Simulation summary

formula; space group; case; theory; remark; valence band maximum below the vacuum level [eV]; lab value
Al2PAs; No. 160; (11-20) slab, thickness t = 13.8 Å; PW91; -; 5.4; -
rock-salt PbSe; Fm-3m; (001) surface, 6.2 Å film; GGA-PBEsol; -; 4.4; -
SbN (antimony nitride); -; nanosheet; LDA; doubtful: it relaxed to a cell whose proportions differ from the given one's by over 8%; 4.9; -
Al2TeSe; No. 160; nanosheet, 2L; vdW-DF-cx; -; 5.4; -
wurtzite indium nitride; -; (11-20) slab, thickness t = 7.2 Å; HSEsol; -; 6.0; -
Ba2HF3; No. 160; (11-20) slab, thickness t = 4.4 Å; GGA-PBEsol; -; 4.3; -
In2Sb2SeTe5; No. 8; (010) slab, thickness t = 8.5 Å; GGA-PBE; -; 5.2; -
As2Sb2SeTe5; -; sheet; PBEsol+D3(BJ); doubtful; 4.6; -
Mg2PCl; No. 187; (11-20) slab, thickness t = 6.7 Å; r²SCAN; -; 5.0; -
BiSbSeTe2; No. 160; nanosheet, 2L; LDA; doubtful; 5.7; -
SnPbSSe; -; nanosheet; LDA; -; 4.5; -
Mg5ZnO6; No. 12; (100) slab, thickness t = 12.7 Å; GGA-PBEsol; -; 5.1; -
Sr2ZrTiO6; I4/m; (100) surface, 8.4 Å film; GGA-PBE; -; 6.1; -
alpha-quartz SiO2; P3221; (0001) surface, 5.5 Å film; RPBE+D3; -; 8.1; SiO2 (amorphous): ionisation energy 9.4 eV
Ga2AlAs3; No. 44; (010) slab, thickness t = 12.2 Å; PBEsol+D3(BJ); -; 5.1; -
AsSbI6; No. 146; nanosheet, 1L nanosheet; HSE06@PBE; -; 6.4; -